DFT-r2SCAN predicts that Cu1 N2 O6 (Pmn21, No. 31) has an electric field gradient (EFG) Vzz at copper nuclei of -13.1 ×10²¹ V/m², an EFG asymmetry parameter η at the Cu site of 0.35, an unsigned quadrupole coupling constant (QCC) of Cu of 69.6 MHz and a highest pure quadrupole resonance frequency of copper of 35.5 MHz.
DFT-r2SCAN predicts that Al2 Pt8 Ta1 (C2/m, No. 12) has an electric field gradient (EFG) Vzz at tantalum nuclei of -9.51 ×10²¹ V/m², an EFG asymmetry parameter η at the Ta site of 0.51, an unsigned quadrupole coupling constant (QCC) of Ta of 729 MHz, a highest pure quadrupole resonance frequency of tantalum of 152 MHz, an electric field gradient (EFG) Vzz at aluminum nuclei of 1.14 ×10²¹ V/m² and an EFG asymmetry parameter η at the Al site of 1.